Within DFT (PBEsol), the band of the O-H stretch of weakly hydrogen-bonded OH bonded to Si (the lower in wavenumber of 2 such; one mode per cell) at the reacting site before the step O-HfI3* + NH3 → O-HfI2(NH2)* + HI (earlier: HfI4 binds at O-H and loses I as HI) on SiO2(101) (α-cristobalite, 4.9 single silanols/nm²) (simulation cell of 1.6 nm²) is found to have a mean bond length ⟨r⟩ of the stretching bonds of 0.986 Å.